DFT results

CrPd4 (001) surface (I4/m), film thickness 5.8 Å
functional: DFT (PBEsol)
remark: not the ground state
magnetization M: 0.65 μB/atom

Fe2Nb2O7 (010) surface (C2/m), film thickness 12.1 Å
functional: DFT (PBEsol)
magnetization M: 0.73 μB/atom

CoNi5Pd2 (001) surface (Immm), film thickness 22.5 Å
functional: DFT (PBEsol)
magnetization M: 0.70 μB/atom

CaF6Mn (C2/m)
functional: r2SCAN meta-GGA
magnetization M: 0.38 μB/atom

MgFe2 (P63/mmc), (10-10) surface, 12.4 Å film
functional: MGGAC
magnetization M: 1.75 μB/atom

O6TaTi2 (001) surface (P42/mnm), film thickness 13.4 Å
functional: HSEsol
magnetization M: 0.11 μB/atom

CuNi2Pd2 (Cmcm)
functional: HSE06 hybrid DFT
remark: doubtful: the cell isn't fully relaxed
magnetization M: 0.40 μB/atom

CoFe4Si (101) surface (P4/mmm), film thickness 10.6 Å
functional: HISS
magnetization M: 2.17 μB/atom

FeCN2 (iron carbodiimide) (P63/mmc), (11-20) surface plane, film thickness 6.1 Å
functional: DFT (PBEsol)
remark: not the ground state
magnetization M: 0.74 μB/atom

Cr2ScTe4 (C2/m)
functional: HSE12s
magnetization M: 1.00 μB/atom

Hf3S4Se4V (Pm)
functional: TM
magnetization M: 0.09 μB/atom

CrGaInO6Sc (R3)
functional: mBJ
magnetization M: 0.30 μB/atom